Fe-Co-Pt compound FeCo2Pt [No. 119] by HISS → calculated band gap 0.00 eV
nickel gold tin antimonide (Ni2AuSn2Sb2) [No. 166], (0001)-oriented surface, 8.8 Å film by r2SCAN meta-GGA → calculated band gap 0.00 eV
CSbTi2(11-20) slab [No. 166], 4.8 Å film by rev-vdW-DF2 → calculated band gap 0.00 eV
Al2InIr2NiTi3(010) slab [No. 38], 18.7 Å film by HSE06 hybrid DFT → calculated band gap 0.00 eV
S5SeZn6 [No. 5] by HSE06 hybrid DFT → calculated band gap 3.07 eV
MnNi3 [I4/mmm], (100) surface, 7.0 Å film by HSE06 hybrid DFT → calculated band gap 0.00 eV [expt.: bulk MnNi3 (ordered fcc, Pm-3m): band gap 0 eV (metallic, no gap)]
BrCl2Tl [No. 8] by HSE06+D3 → calculated band gap 2.99 eV
ordered Ga2SiSe0.5S0.5 [No. 82] by DD-RSH-CAM → calculated band gap 1.79 eV
scandium zirconium phosphide (Sc5ZrP6) [No. 12], (010)-oriented surface, 5.6 Å film by HSE06 hybrid DFT → calculated band gap 0.00 eV
BiCa2NZn [No. 11] by HSEsol → calculated band gap 0.50 eV
CNb6P2(110) slab [No. 12], 6.3 Å film by DFT (PBEsol) → calculated band gap 0.00 eV
yttrium molybdenum nitride (YMoN3) [No. 26], (010)-oriented surface, 11.8 Å film by mTASK → calculated band gap 1.90 eV
baryte-type caesium permanganate(001) slab, 7.9 Å film by r2SCAN+rVV10 → calculated band gap 2.47 eV
hafnium zirconium platinum selenide (HfZr2Pt2Se10) [No. 12] by r2SCAN+D3(BJ) → calculated band gap 0.51 eV
VTe4 [P4/nbm], sheet, 1 layer by r2SCAN meta-GGA → calculated band gap 0.00 eV
ordered CaAl0.75Ga0.25AsO [No. 8] by HSE06 hybrid DFT → calculated band gap 2.47 eV